First-principles data

interstitial O near the interface of HfO2/SiO2 on Si(110), 0.7 Å into the amorphous SiO2 from interface 3, the second interface of SiO2 with HfO2, bonded to 1 Hf + 1 O at charge 0, bonded to 3 Hf at charge -2 / r2SCAN (remark: one site in one model; one charge is only metastable; a lower state of another sort isn't counted; the same calculation in HSE06 missed its lab check) / (0/-1) charge transition level above the Si VBM -1.58 eV
V⁺ production in the gas phase through e⁻ + VCl → V⁺ + Cl + 2e⁻ / r2SCAN-D4//ωB97X-D3(BJ) (remark: not checked against measurements) / thermochemical threshold at 0 K 11.31 eV
diffusion of the Al self-interstitial along the Σ7 (321)[-111] symmetric tilt grain boundary in CsCl-type RuAl / RPBE (remark: not checked against measurements; a path might leave an antisite behind; may depend on the cell's width) / Em along [1-45] 2.14 eV
theta-alumina, Mg at the Al position paired with an interstitial H atom, in its lowest form at each charge / HSEsol (remark: not checked against measurements) / relaxation volume of the defect with charge 0 6.5 Å^3 / strain derivative of the formation energy in charge state 0 under tensile biaxial strain in the (001) plane -165 meV/% / dE_f/dε (uniaxial stress ∥ [100], tensile ε > 0, q = 0) -64 meV/%